orthorhombic Co3Ni3Pd2 in Pmmm, orthorhombic was studied in PET-OMat-S (machine-learned potential), where its cell volume per atom equals 12 Å³ per atom.

Within rMGGAC, tetragonal Cs2CdGeO4 in I-4, tetragonal is found to have a CBM effective mass of 0.41 m₀.

rhombohedral LaNa3Se3 in R-3, rhombohedral was studied in r²SCANh, where its calculated bandgap equals 3.7 eV.

cubic PtIn4 in Im-3m, cubic was studied in DFT (r2SCAN), where its compression modulus equals 72 GPa.